When an O atom (neighbours Zn at 1.93 Å (which has 4 O), Zn at 2.01 Å (4 O), In at 2.17 Å (5 O), In at 2.43 Å (5 O)) in low-density a-InGaZnO$_4$ (ρ = 5.53 g/cm³) (undefected host, quenched structure no. 1, broadening width 1 eV, energies corrected to reproduce the experimental peak in ZnO) is calculated with r²SCAN with half a core hole (remark: not checked against measurements; a learned potential made the glass), the X-ray absorption cross section at the single peak of the oxygen K edge is 1.10 Mb.